Computed values

ωB97M-V//r2SCAN+rVV10 predicts that tricarbonyl(trimethylenemethane)ruthenium adsorbed on a full inhibitor layer of ethanol (bound by EtOH + OH* → C2H5O* + H2O; 5.4 per nm²), less one molecule per cell, on amorphous Al₂O₃ film surface with an areal OH density of 7.2/nm² (1.11 nm² cell) (remark: not checked against measurements; one patch of a glass that a learned potential made; the slab has a lower form) has an E_ads of the molecule (negative = bound) of -0.79 eV.

ωB97M-V//r2SCAN+rVV10 predicts that H2 adsorbed on a full inhibitor layer of (dimethylamino)trimethylsilane (bound by SiMe3(NMe2) + H* → SiC3H9* + C2H7N; 2.5 per nm²) on amorphous HfO₂ film surface with an areal OH density of 6.7/nm² (1.19 nm² cell) (remark: r2SCAN+rVV10 missed its lab check on layers' densities and losses; one patch of a glass that a learned potential made) has an E_ads of the molecule (negative = bound) of -0.15 eV.

r2SCAN+rVV10 gives diethylzinc adsorbed on a full inhibitor layer of (dimethylamino)trimethylsilane (bound by SiMe3(NMe2) → SiC5H14N* + ½ H2; 2.0 per nm²) on bare Mo(110) slab (1.54 nm² cell) (remark: not checked against measurements; the adsorbed precursor has a lower state, perhaps behind a barrier; the inhibitors move aside, over an unknown barrier) an E_ads of the molecule (negative = bound) of -1.30 eV.

r2SCAN+rVV10 predicts that pyridine adsorbed on amorphous SiO₂ film surface with an areal OH density of 4.1/nm² (1.45 nm² cell) (remark: not checked against measurements; one patch of a glass that a learned potential made; the slab has a lower form) has an E_ads of the molecule (negative = bound) of -1.17 eV.

rev-vdW-DF2//r2SCAN+rVV10 gives tricarbonyl(cycloheptatriene)molybdenum adsorbed on a full inhibitor layer of butylphosphonic acid (bound by BuPO3H2 → PC4H10O3* + ½ H2; 5.6 per nm²) on pristine TiN(100) (1.78 nm² cell) (remark: not checked against measurements) an E_ads of the molecule (negative = bound) of -0.38 eV.

RPBE//r2SCAN+rVV10 predicts that butyltrihydroxysilane adsorbed on bare W(110) (1.13 nm² cell) (remark: not checked against measurements; the adsorbed molecule has a nearly broken bond) has an E_ads of the molecule (negative = bound) of -0.03 eV.

r2SCAN+rVV10 predicts that RuO4 adsorbed on a full inhibitor layer of iodoethane (bound by EtI → C2H5* + I*; 2.7 per nm²), less one molecule per cell, on bare Cu(111) (1.48 nm² cell) (remark: not checked against measurements) has an E_ads of the molecule (negative = bound) of -3.74 eV.

rev-vdW-DF2//r2SCAN+rVV10 gives tetrakis(dimethylamido)hafnium adsorbed on a full inhibitor layer of 1-hexyne (bound by BuCCH → C6H9* + ½ H2; 6.3 per nm²) on bare Ru(0001) slab (1.57 nm² cell) (remark: not checked against measurements) an E_ads of the molecule (negative = bound) of -0.53 eV.